First-principles data

According to HSE06 + SOC, hole transport in SrLa2O4 in No. 63 has a Seebeck coefficient at 300 K (doping 1e+18 per cm³) of 740 μV/K, a Seebeck coefficient at 300 K (doping 1e+19 per cm³) of 541 μV/K, a Seebeck coefficient at 300 K (doping 1e+20 per cm³) of 344 μV/K and a Seebeck coefficient at 300 K (doping 1e+21 per cm³) of 150 μV/K. According to DFT-r2SCAN, Pt2SnSi2 in No. 194 has a plasma energy of 6.1 eV, a root mean square Fermi speed of 0.98 ×10⁶ m/s, a states of both spins at Fermi level of 0.26 per eV per atom, an electron phonon coupling lambda of 0.41, a transport electron phonon coupling of 0.41 and a phonon energy below which half of the transport coupling lies of 10 meV.